DFT results

alpha-quartz SiO2 (P3221), Al on Si's site next to interstitial H, charge +1, spin 1/2, about C1 symmetry, nucleus: O with 1 Si at 1.67 Å and 1 Al at 1.76 Å, with the most spin / HSE06 (remark: HSE06, which gave the structure, may spread the hole too far) / principal ¹⁷O hyperfine value (smallest in size) 55.2 MHz / principal ¹⁷O hyperfine value (middle in size) 56.0 MHz / principal ¹⁷O hyperfine value (largest in size) -224 MHz / core-polarization part of the isotropic ¹⁷O hyperfine coupling 78.2 MHz
m-HfO2, arsenic-on-oxygen substitution (AsO), charge 0, spin 1/2, on the O site with 3 Hf at a mean 2.08 Å, about C1 symmetry, nucleus: O with 4 Hf at 2.16 to 2.24 Å, 2.79 Å from the atom with the most spin / HSE06 (remark: this charge is never the stable one) / principal ¹⁷O hyperfine value (smallest in size) -33.1 MHz / principal ¹⁷O hyperfine value (middle in size) -33.1 MHz / principal ¹⁷O hyperfine value (largest in size) -63.4 MHz / core-polarization part of the isotropic ¹⁷O hyperfine coupling 7.96 MHz